Computed values

compound; space group; functional; 4d orbital population per Mo atom (occupied states); centroid of the occupied Mo 4d PDOS (E_VBM = 0) [eV]; 2p orbital population per F atom (occupied states); centroid of the occupied F 2p PDOS (E_VBM = 0) [eV]
MoCrTlF6; C2/c, No. 15; r2SCAN+U; 3.9; -4.07; 5.6; -6.08